Simulation summary

According to r2SCAN+U, CoMgGe2O6 in #2 (absolute temperature 300 K) has a median mean free path of heat-carrying phonons of 75 nm, a median phonon group velocity (heat-carrying modes) of 3.6 km/s and a median heat-carrier lifetime of 17 ps.

At the r2SCAN+rVV10 level, SnAgLaSe3 in #11 (absolute temperature 300 K) shows a median mean free path of heat-carrying phonons of 15 nm, a median phonon group velocity (heat-carrying modes) of 1.5 km/s and a median heat-carrier lifetime of 7.2 ps.

At the r2SCAN+rVV10 level, Hf2RbBr9 in #13 (absolute temperature 300 K) shows a median mean free path of heat-carrying phonons of 7.1 nm, a median phonon group velocity (heat-carrying modes) of 1.1 km/s and a median heat-carrier lifetime of 6.0 ps.

According to r2SCAN+rVV10, Sr6N2Te3 in R-3c (at 300 K) has a median mean free path of heat-carrying phonons of 22 nm, a median phonon group velocity (heat-carrying modes) of 2.2 km/s and a median heat-carrier lifetime of 9.3 ps.